According to r²SCAN, PdSi2 (I4/mcm, no. 140) (remark: doubtful: it includes the strain energy of another functional's geometry) has a ΔH_f of -0.01 eV/atom.

According to MS2, SnZnSe2 (R-3m, no. 166) (remark: doubtful: it includes the strain energy of another functional's geometry) has a ΔH_f of -0.35 eV/atom.